{"formula": "silicon at the sigma-3 (110) CSL twist boundary of body-centred cubic Mo", "case": "solute at the most compressed Mo site of the GB, 1 atom per 0.84 nm²", "xc": "DFT-r2SCAN", "remark": "this method missed its lab check", "solute binding energy relative to a substitutional site in bulk Mo, negative if bound [eV]": 0.07}